Crystal & Space group & System & Functional & Result & observed \\
\hline
ScInN2 & R-3m, rhombohedral & external pressure of 12 GPa & PBE0 & computed lowest direct bandgap 4.987 eV & - \\
body-centered cubic tantalum metal & - & - & PBEsol & single-crystal elastic constant C44 86.33 GPa & C44 = 81.8 GPa (single crystal, 298 K) \\
HfZrO4 & I-4m2 & - & GW (G0W0@PBE) & computed lowest direct bandgap 6.147 eV & - \\
Fe2SnSi & P-6m2, hexagonal & - & r2SCAN & magnetic moment per atom 0.96 μB/atom & - \\
Mo3Pd & Pm-3m, cubic & same cell size and shape as Mo3Ni & PBEsol & average nearest-neighbor distance ⟨d_NN⟩ 2.708 Å; mean distance d_avg of the 12 nearest atoms from the Pd site 2.708 Å & - \\
PbTi2HfO6 & P4/mmm, tetragonal & - & r2SCAN+rVV10 & magnetic moment per atom 0.19 μB/atom & - \\
AuInTe2 & R3m & - & PET-OMat-S (machine-learned potential) & E_form -0.23 eV atom⁻¹ & - \\
MgZnSSe & P3m1, trigonal & -2% isotropic strain within the (0001) plane & PBE & mean atomic volume 22.7 Å3/atom & - \\
TaNiAl2 & I-4m2 & -4.5% uniaxial strain along [001] & optB86b-vdW & DOS within ~0.2 eV of E_F 0.747 states/eV per atom; mean Fermi speed 3.113 10⁵ m/s; E(ε) − E(0) 11.90 meV/atom; uniaxial stress (tension positive) -5.457 GPa & - \\
Mg6SeTe5 & Cmmm, orthorhombic & - & PBEsol & mean atomic volume 24.9 Å3/atom & - \\
Sc2AlN3 & P-3m1, trigonal & uniaxial [0001] strain of +1.6% & PBEsol & E(ε) − E(0) 3.553 meV/atom; uniaxial stress (tension positive) 7.183 GPa & - \\
L12 Au3Ni & Pm-3m & at 2 GPa & PET-OMat-S (machine-learned potential) & mean atomic volume 15.9 Å3/atom & - \\
Fe4Ni & I4/mmm & - & PBEsol & E_form 0.05 eV atom⁻¹ & - \\
TiZr2TaSi4 & Pmm2, orthorhombic & - & PBE & first-shell Si bond distance (max.) 3.089 Å & - \\
trigonal Se & P3221 & - & r2SCAN+rVV10 & G_H 11.41 GPa; Young's modulus (Voigt–Reuss–Hill average) 28.92 GPa; energy difference ΔE with respect to the P3121 phase -0.01 meV/atom & shear modulus = 6.46 GPa (gray), Young's modulus = 24 GPa \\
B2 AlPd & Pm-3m, cubic & uniaxial [110] strain of +1.6% & PBEsol & lowest ω_opt(Γ) (< 0 if imaginary) 225.9 1/cm & - \\